At the r2SCAN+U+rVV10 level, triclinic AlVO6H6 [P1] shows a volume of 7 Å³ per atom.
At the r2SCAN+rVV10 level, trigonal Nb2CuSe4 [P3m1] shows a volume of 20 Å³ per atom.
At the r2SCAN level, rhombohedral CuNb7Zr2 [R-3m] shows a net magnetic moment of 0.0 μB per atom.
At the r2SCAN level, tetragonal Pb2In4AuAg2 [I4/mmm] shows a density of 9.31 g/cm³, an energy above competing phases of 45 meV/atom and a states at Fermi level of 0.41 per eV per atom.
According to r2SCAN, tetragonal ThSbN [I4/mmm] has a volume of 24 Å³ per atom.
According to r2SCAN, hexagonal Os3Sc2Si [P6_3/mmc] has a net magnetic moment of 0.2 μB per atom.
According to PBE, rhombohedral UBa3O6 [R-3] has a density of 6.04 g/cm³, an energy above competing phases of -128 meV/atom and a cohesive energy of 6.12 eV/atom.
At the r2SCAN+rVV10 level, trigonal Mo2Cs3I9 [P-3m1] shows a formation energy of -1.0 eV per atom.
According to r2SCAN+U, CsFeF4 [P4/nmm] has a formation energy of -2.8 eV per atom.
At the r2SCAN level, orthorhombic Nb2BN [Cmcm] shows a bulk modulus of 299 GPa.
At the r2SCAN level, CaIn4 [I4/mmm] shows a density of 5.86 g/cm³, a cohesive energy of 2.62 eV/atom and a states at Fermi level of 0.23 per eV per atom.
At the r2SCAN level, orthorhombic NiK2P2 [Pnma] shows a formation energy of -0.5 eV per atom.
At the PBE level, monoclinic Ni5Co2La2B6 [C2/m] shows a formation energy of -0.4 eV per atom.
According to r2SCAN, Pd6Al2Ge [P-62m] has a formation energy of -0.7 eV per atom.
According to r2SCAN, Sc3Ni7Si5 [Fmm2] has a volume of 14 Å³ per atom.
At the r2SCAN level, hexagonal Co4CaB [P6/mmm] shows a largest atomic moment of 2.09 μB, a magnetisation of 0.00 T, a size of the spin polarisation at Fermi level of 0.0 % and a lead of parallel spins over the best other order of -18 meV per magnetic atom.
According to PBE, rhombohedral MnRbBr4 [R-3] has a net magnetic moment of 0.7 μB per atom.
According to r2SCAN+U, orthorhombic NbScO4 [Pnc2] has a formation energy of -3.4 eV per atom.
At the r2SCAN level, tetragonal CoLiAs [P4/nmm] shows a net magnetic moment of 0.0 μB per atom.
At the r2SCAN level, BeSiO3 [Ibca] shows a density of 2.64 g/cm³, an energy above competing phases of 45 meV/atom and a cohesive energy of 6.37 eV/atom.
According to r2SCAN+D4, orthorhombic YOCl [Pmmn] has a net magnetic moment of 0.0 μB per atom.
At the PBE level, orthorhombic ZnAuCa [Pnma] shows a density of 7.69 g/cm³, an energy above competing phases of -39 meV/atom, a cohesive energy of 2.65 eV/atom and a states at Fermi level of 0.54 per eV per atom.
According to r2SCAN+rVV10, tetragonal AgNaRb2Br6 [I4/m] has a volume of 32 Å³ per atom.
According to r2SCAN, MgIrO4 [I41md] has a density of 7.21 g/cm³, a cohesive energy of 4.82 eV/atom and a states at Fermi level of 0.062 per eV per atom.
According to r2SCAN, orthorhombic EuCa3H8 [Cmmm] has a formation energy of -0.6 eV per atom.
According to PBE, hexagonal FeV2B6 [P6/mmm] has a formation energy of -0.5 eV per atom.
At the r2SCAN level, tetragonal Sr5Br8 [P4/n] shows a density of 3.95 g/cm³, an energy above competing phases of 69 meV/atom, a cohesive energy of 3.67 eV/atom and a states at Fermi level of 0.17 per eV per atom.
According to r2SCAN+U+rVV10, MnClF2 [I4/mcm] has a formation energy of -2.2 eV per atom.
According to r2SCAN with independent particles and HSE06's gap, at long wavelengths, tetragonal MgKSb [P4/nmm] (gap: HSE06, wavelength: 589, thickness: 500) has a long-wave refractive index by independent particles of 2.68 and a long-wave birefringence by independent particles of 0.083.
According to a relaxation time of 10 fs in r2SCAN, 3R-RhCuO2 (temperature: 300, doping: 21) has a peak power factor with electrons at 300 K for 10 fs of 20.6 μW/(cm K²) and a peak power factor with holes at 300 K for 10 fs of 26.2 μW/(cm K²).
At the r2SCAN+U level, triclinic V5Fe3O12 [P1] shows a largest atomic moment of 3.89 μB, a magnetisation of 0.29 T and a lead of parallel spins over the best other order of -125 meV per magnetic atom.
According to HSE06, orthorhombic HgLu2F8 [Cmcm] has a computed least direct gap of 5.99 eV, a computed band gap with spin-orbit coupling of 5.23 eV, a density of 6.35 g/cm³ and an energy above competing phases of 37 meV/atom.